Computed values

Crystal; Space group; Method; ΔHf [eV per atom]
ordered SrAl₀.₂₅In₀.₇₅; #6; WC; -0.3
Nb5Ge; Cmmm; r²SCAN+SOC; -0.2
Cs2AuCdO; P21/m; GGA-PBEsol; -0.7
ordered SnSi₀.₅Ge₀.₅Te₃; #157; rev-vdW-DF2; -0.1